## monoclinic ZrO2 in P21/c, Si on Zr's site next to interstitial O, in its lowest form at each charge
r²SCAN results
remark: not checked against measurements
relaxation volume of the defect with charge +1, electron chemical potential at the VBM: -0.1 Å³
relaxation volume for q = +1, EF at the CBM: 0.0 Å³

## Sc- and Ta-codoped o-Hf0.5Zr0.5O2 (Pca2₁), Sc at 3.12% and Ta at 3.12% of the cation sublattice, relaxed lattice parameters and positions (zero stress), one Hf15Zr15ScTaO64 SQS, no configurational averaging
DFT-LDA results
remark: not checked against measurements
Hill-averaged bulk modulus: 230 GPa
shear modulus (Voigt–Reuss–Hill average): 115 GPa